## gas-phase reaction MoO2Br2 + Si(NH2)4 → MoO2(NHSi(NH2)3)Br + HBr, second reactant: a molecular model of an amino group; surface modeled: silicon nitride
ωB97X-D3(BJ) results
remark: the new group bends back onto the metal, which a surface may not allow
new Mo–N bond length in the first product: 1.96 Å
Mo-N Mayer BO (bond formed, product 1): 0.96
Hirshfeld charge of Mo in the first product: 0.85 e

## gaseous Mo(NtBu)2F2⁺, doublet, cation of: bis(tert-butylimido)difluoromolybdenum
ωB97X-D3(BJ) results
distance between the central Mo atom and a coordinating N atom: 1.727 Å
distance between the central Mo atom and a coordinating F atom: 1.836 Å
fluorine–molybdenum–fluorine angle: 118 degrees
θ_F-Mo-N: 110 degrees
nitrogen–molybdenum–nitrogen angle: 98 degrees

## gas-phase protolysis Mo(CH2CHCH2)Cp(CO)2 + N2H4 → Mo(CH2CHCH2)(NH2NH)(CO)2 + CpH
ωB97X-D3(BJ) results
new Mo–N bond length in the first product: 1.97 Å
Mo-N Mayer BO (bond formed, product 1): 1.17
Hirshfeld charge of Mo in the first product: 0.45 e
r(H–C) for the bond formed in the second product: 1.11 Å
Mayer bond order of the new H-C bond in the second product: 0.92

## gas-phase proton-transfer reaction MoOCl4 + N2H4 → MoO(NH2NH)Cl3 + HCl
ωB97X-D3(BJ) results
new Mo–N bond length in the first product: 1.97 Å
Mo-N Mayer BO (bond formed, product 1): 1.55
Hirshfeld charge of Mo in the first product: 0.77 e
r(H–Cl) for the bond formed in the second product: 1.28 Å
Mayer bond order of the new H-Cl bond in the second product: 0.99

## gaseous Mo(NtBu)2H⁻, triplet, anion of: bis(tert-butylimido)hydridomolybdenum
ωB97X-D3(BJ) results
remark: a ground state's spin is unsure
distance between the central Mo atom and a coordinating N atom: 1.784 Å
distance between the central Mo atom and a coordinating H atom: 1.784 Å
θ_H-Mo-N: 115 degrees
nitrogen–molybdenum–nitrogen angle: 131 degrees

## gas-phase reaction Mo(N(CH3)2)4 + SiH3NHSiH3 → Mo(N(SiH3)2)(N(CH3)2)3 + HN(CH3)2, second reactant: a molecular model of an imide bridge; surface modeled: silicon nitride
ωB97X-D3(BJ) results
length of the reacting Mo–N bond in the first reactant: 1.93 Å
Mayer bond order (MBO) of the reactive Mo–N bond in the first reactant: 0.96
Hirshfeld charge of Mo in the first reactant: 0.64 e
H–N interatomic distance for the bond undergoing reaction in the second reactant: 1.01 Å
Mayer bond order of the second reactant's reacting hydrogen–nitrogen bond: 0.91

## gaseous Mo(NtBu)Cl2⁺, doublet, cation of: (tert-butylimido)dichloromolybdenum
ωB97X-D3(BJ) results
distance between Mo and N: 1.652 Å
distance between the central Mo atom and a coordinating Cl atom: 2.195 Å
chlorine–molybdenum–chlorine angle: 120 degrees
θ_Cl-Mo-N: 107 degrees

## gaseous Mo(N2), name: (dinitrogen)molybdenum
ωB97X-D3(BJ) results
distance between the central Mo atom and a coordinating N atom: 4.030 Å

## gaseous Mo(NtBu)⁻, quartet, anion of: (tert-butylimido)molybdenum
ωB97X-D3(BJ) results
distance between Mo and N: 1.755 Å

## gaseous Mo(NH2)⁻, quintet, anion of: amidomolybdenum
ωB97X-D3(BJ) results
distance between Mo and N: 2.025 Å